RbAuInCl6 (C2) | HSE06 hybrid DFT | maximum absolute local magnetic moment on Au (atomic-sphere integration): 0.48 μB | maximum absolute local magnetic moment on Cl (atomic-sphere integration): 0.11 μB
RbAgYCl6 (C2) | HSE06 hybrid DFT | maximum absolute local magnetic moment on Ag (atomic-sphere integration): 0.43 μB | maximum absolute local magnetic moment on Cl (atomic-sphere integration): 0.13 μB
cubic perovskite KVF3 | HSE06 hybrid DFT | maximum absolute local magnetic moment on V (atomic-sphere integration): 2.26 μB
Sr2NiSbO6 (C2/m) | HSE06 hybrid DFT | maximum absolute local magnetic moment on Ni (atomic-sphere integration): 1.03 μB
K3Mn2O8 (R-3m) | HSE06 hybrid DFT | maximum absolute local magnetic moment on Mn (atomic-sphere integration): 0.51 μB
Cs2MoI4Cl2 (P-1) | HSE06 hybrid DFT | maximum absolute local magnetic moment on Mo (atomic-sphere integration): 1.99 μB | maximum absolute local magnetic moment on I (atomic-sphere integration): 0.23 μB
AgNi2VSe4 (P-42m) | HSE06 hybrid DFT | maximum absolute local magnetic moment on Ni (atomic-sphere integration): 0.97 μB | maximum absolute local magnetic moment on V (atomic-sphere integration): 0.48 μB
C18H24CuN2O16S2 (P-1) | HSE06 hybrid DFT | maximum absolute local magnetic moment on Cu (atomic-sphere integration): 0.79 μB
Ba8Ni6N7 (C2/c) | HSE06 hybrid DFT | maximum absolute local magnetic moment on Ni (atomic-sphere integration): 0.82 μB | maximum absolute local magnetic moment on N (atomic-sphere integration): 0.20 μB
Na2RhF6 (P4_2/mnm) | HSE06 hybrid DFT | maximum absolute local magnetic moment on Rh (atomic-sphere integration): 0.62 μB
RbCeMnO4 (Imma) | HSE06 hybrid DFT | maximum absolute local magnetic moment on Mn (atomic-sphere integration): 3.39 μB
BaAgCu2F8 (I-4) | HSE06 hybrid DFT | maximum absolute local magnetic moment on Cu (atomic-sphere integration): 0.77 μB | maximum absolute local magnetic moment on Ag (atomic-sphere integration): 0.15 μB
Na2FeGeF6 (P1) | HSE06 hybrid DFT | maximum absolute local magnetic moment on Fe (atomic-sphere integration): 3.46 μB
Y2NiRhO6 (C2/m) | HSE06 hybrid DFT | maximum absolute local magnetic moment on Ni (atomic-sphere integration): 1.66 μB | maximum absolute local magnetic moment on Rh (atomic-sphere integration): 0.58 μB | maximum absolute local magnetic moment on O (atomic-sphere integration): 0.10 μB
Ni3Rh3S8 (R-3m) | HSE06 hybrid DFT | maximum absolute local magnetic moment on Ni (atomic-sphere integration): 1.32 μB
Ba2DyCu3O7 (Pmmm) | HSE06 hybrid DFT (remark: 4f moments left out) | maximum absolute local magnetic moment on Cu (atomic-sphere integration): 0.68 μB